We ran DFT-PBEsol on Heusler FeCo2Si (+1% biaxial strain in the (001) plane, other dimensions held) (remark: doubtful) and found that its D(E) averaged from about 0.2 eV below to about 0.2 eV above E_F is 0.837 states/eV per atom and its degree of spin polarisation around E_F is -55.10 %. We ran DFT (LDA) on AuInO2 (space group P3m1, No. 156) and found that its D(E) averaged from about 0.2 eV below to about 0.2 eV above E_F is 0.538 states/eV per atom and its avg. Fermi velocity v_F is 1.118 10⁵ m/s. When NiSiH6 (space group P4/mmm, No. 123) is calculated with DFT (LDA), the D(E) averaged from about 0.2 eV below to about 0.2 eV above E_F is 0.164 states/eV per atom. When ScNbZr2H6 (space group Amm2, No. 38) (at 1.5 GPa) is calculated with rVV10, the D(E) averaged from about 0.2 eV below to about 0.2 eV above E_F is 0.557 states/eV per atom. We ran DFT-PBE on Pt2GeSi (space group P21/m, No. 11) and found that its D(E) averaged from about 0.2 eV below to about 0.2 eV above E_F is 0.247 states/eV per atom. When ZrTi2MoN4 (space group R3m) is calculated with DFT (LDA), the D(E) averaged from about 0.2 eV below to about 0.2 eV above E_F is 0.465 states/eV per atom. When GeV3C3Sn (space group Pmm2, No. 25) (at 6 GPa) is calculated with DFT-r2SCAN, the D(E) averaged from about 0.2 eV below to about 0.2 eV above E_F is 0.447 states/eV per atom. We ran DFT-PBE on PdPt3 (space group Pm-3m) and found that its D(E) averaged from about 0.2 eV below to about 0.2 eV above E_F is 1.875 states/eV per atom. We ran rev-vdW-DF2 on PbGeCSe (space group R3m, No. 160) (on the lattice of PbSnCSe) (remark: doubtful) and found that its D(E) averaged from about 0.2 eV below to about 0.2 eV above E_F is 0.143 states/eV per atom. We ran DFT-r2SCAN on SrZn2Ge2 (space group I4/mmm, No. 139) (-1% biaxial strain in the (001) plane) and found that its D(E) averaged from about 0.2 eV below to about 0.2 eV above E_F is 0.192 states/eV per atom, its strain energy E_s is 1.483 meV per atom and its mean in-plane stress (negative in compression) is -1.209 GPa. We ran DFT-PBEsol on RuCuAg (space group I4mm, No. 107) (+1.5% biaxial strain in the (110) plane, other dimensions held) and found that its D(E) averaged from about 0.2 eV below to about 0.2 eV above E_F is 0.919 states/eV per atom, its avg. Fermi velocity v_F is 3.857 10⁵ m/s, its strain energy E_s is 6.902 meV per atom and its mean in-plane stress (negative in compression) is 5.382 GPa. When Si5C3Ge2 (space group Imm2, No. 44) (at 3 GPa) is calculated with GFN1-xTB (tight binding) (remark: doubtful: it relaxed to a cell whose proportions differ from the given one's by over 8%), the D(E) averaged from about 0.2 eV below to about 0.2 eV above E_F is 0.248 states/eV per atom. When TaWC2 (space group Pmm2, No. 25) is calculated with DFT-r2SCAN, the D(E) averaged from about 0.2 eV below to about 0.2 eV above E_F is 0.607 states/eV per atom and the avg. Fermi velocity v_F is 3.724 10⁵ m/s. When HfMoN2 (space group P-6m2, No. 187) is calculated with LDA (VWN), the D(E) averaged from about 0.2 eV below to about 0.2 eV above E_F is 0.278 states/eV per atom and the avg. Fermi velocity v_F is 2.397 10⁵ m/s. We ran MS2 on PtAu (space group P-6m2, No. 187) (+1% uniaxial strain along [0001]) and found that its D(E) averaged from about 0.2 eV below to about 0.2 eV above E_F is 0.495 states/eV per atom, its avg. Fermi velocity v_F is 7.482 10⁵ m/s, its strain energy E_s is 1.165 meV per atom and its σ_uniaxial (tensile > 0) is 2.144 GPa. When α-NbPd3 (on the lattice of NbAl3) is calculated with DFT (LDA), the D(E) averaged from about 0.2 eV below to about 0.2 eV above E_F is 0.528 states/eV per atom and the avg. Fermi velocity v_F is 4.558 10⁵ m/s. We ran DFT (LDA) on In2PSb (space group P3m1, No. 156) (+1% biaxial strain in the (11-20) plane) (remark: doubtful: the k-mesh, or the interpolation on it, may be too coarse) and found that its D(E) averaged from about 0.2 eV below to about 0.2 eV above E_F is 0.067 states/eV per atom. We ran rev-vdW-DF2 on BeIn2SiC2 (space group P-6m2, No. 187) and found that its D(E) averaged from about 0.2 eV below to about 0.2 eV above E_F is 0.220 states/eV per atom. We ran DFT (LDA) on Hf2Zr2C3N (space group R-3m, No. 166) (-3.6% biaxial strain in the (0001) plane) and found that its D(E) averaged from about 0.2 eV below to about 0.2 eV above E_F is 0.179 states/eV per atom. We ran DFT-r2SCAN on Fe2ZrSi2 (space group I4/mmm, No. 139) (-1.2% biaxial strain in the (001) plane) and found that its D(E) averaged from about 0.2 eV below to about 0.2 eV above E_F is 0.806 states/eV per atom. When dinickel silicide (space group I4/mmm, No. 139) (on the lattice of Pt2Si) is calculated with DFT (LDA), the D(E) averaged from about 0.2 eV below to about 0.2 eV above E_F is 0.637 states/eV per atom, the avg. Fermi velocity v_F is 4.858 10⁵ m/s and the maximum local spin moment is 0.000 Bohr magnetons. When iron orthosilicate (space group I-42m, No. 121) is calculated with DFT (LDA) (remark: not the ground state), the D(E) averaged from about 0.2 eV below to about 0.2 eV above E_F is 0.731 states/eV per atom, the degree of spin polarisation around E_F is -81.05 % and the maximum local spin moment is 3.475 Bohr magnetons. As measured, Fe2SiO4 (Pnma) has an ordered moment of 4 μB (for Fe, 4.2 K, Fe II site). When Rh3Si2 (space group P-3m1, No. 164) (-1% biaxial strain in the (0001) plane) is calculated with LAK, the D(E) averaged from about 0.2 eV below to about 0.2 eV above E_F is 0.247 states/eV per atom, the strain energy E_s is 2.515 meV per atom and the mean in-plane stress (negative in compression) is -2.657 GPa. We ran DFT-r2SCAN on TiVO4 (space group I-4m2) and found that its D(E) averaged from about 0.2 eV below to about 0.2 eV above E_F is 0.546 states/eV per atom, its degree of spin polarisation around E_F is 99.99 % and its maximum local spin moment is 1.056 Bohr magnetons. We ran vdW-DF-cx on TaNbN2 (space group P3m1) and found that its D(E) averaged from about 0.2 eV below to about 0.2 eV above E_F is 0.252 states/eV per atom and its avg. Fermi velocity v_F is 3.235 10⁵ m/s. When Si3C (space group P3m1, No. 156) is calculated with DFT-PBEsol, the D(E) averaged from about 0.2 eV below to about 0.2 eV above E_F is 0.252 states/eV per atom and the avg. Fermi velocity v_F is 5.624 10⁵ m/s. When YIn2GaN4 (space group Pmm2) is calculated with DFT-PBE (remark: doubtful), the D(E) averaged from about 0.2 eV below to about 0.2 eV above E_F is 0.059 states/eV per atom. When SrAg2ZrSn2 (space group R3m, No. 160) (-1.6% biaxial strain in the (0001) plane) is calculated with AM05, the D(E) averaged from about 0.2 eV below to about 0.2 eV above E_F is 0.205 states/eV per atom, the strain energy E_s is 5.220 meV per atom and the mean in-plane stress (negative in compression) is -2.072 GPa. When a sheet of WAsBr is calculated with DFT-PBEsol (remark: doubtful), the D(E) averaged from about 0.2 eV below to about 0.2 eV above E_F is 0.223 states/eV per atom. When TaWS2Se2 (space group P-6m2, No. 187) (+3% biaxial strain in the (0001) plane) is calculated with r2SCAN+D3(BJ), the D(E) averaged from about 0.2 eV below to about 0.2 eV above E_F is 0.432 states/eV per atom, the strain energy E_s is 27.25 meV per atom and the mean in-plane stress (negative in compression) is 6.981 GPa. When TaNbC2 (space group C2/m, No. 12) is calculated with rSCAN, the D(E) averaged from about 0.2 eV below to about 0.2 eV above E_F is 0.342 states/eV per atom. We ran DFT-r2SCAN on PbTi2ZrO6 (space group I-42m) and found that its D(E) averaged from about 0.2 eV below to about 0.2 eV above E_F is 0.362 states/eV per atom, its degree of spin polarisation around E_F is 87.36 % and its maximum local spin moment is 0.668 Bohr magnetons.